Computed values

When Li4BiSe2I3 [R-3m] is calculated with r²SCAN+D4, the energy of formation is -1.2 eV/atom.
In the lab, Cs3PO4 (Pnma) shows a formation enthalpy of -1909 kJ/mol (298 K). When Cs3PO4 [I-42m] is calculated with r²SCAN, the energy of formation is -2.3 eV/atom.
We ran HSE06 on CsBiCdTe3 [Cmcm] and found that its energy of formation is -0.7 eV/atom.
We ran PBE on CaMg2Al2N4 [P4/m] and found that its energy of formation is -1.1 eV/atom.
When K2PdP2 [Cmcm] is calculated with r²SCAN, the energy of formation is -0.4 eV/atom.
Measurements on FeO(OH) (goethite (α), Pnma) find a formation enthalpy of -559.3 kJ/mol (298 K). We ran r²SCAN+U on FeO(OH) [Pm] and found that its energy of formation is -1.4 eV/atom.
When Fr2TiF6 [R-3m] is calculated with HSE06, the energy of formation is -3.4 eV/atom.
When CsTlF4 [I41/a] is calculated with r²SCAN, the energy of formation is -2.3 eV/atom.
In the lab, TaCl4 (C2/m) shows a formation enthalpy of -705 kJ/mol (monoclinic, 298 K). We ran r²SCAN+rVV10 on TaCl4 [C2/m] and found that its energy of formation is -1.6 eV/atom.
We ran r²SCAN+U on LiCo3CrO5 [C2] and found that its energy of formation is -1.7 eV/atom.
We ran r²SCAN+U on Mn3V2O8 [C2/m] and found that its energy of formation is -2.2 eV/atom.
We ran r²SCAN on ZrVSi [P4/nmm] and found that its energy of formation is -0.8 eV/atom.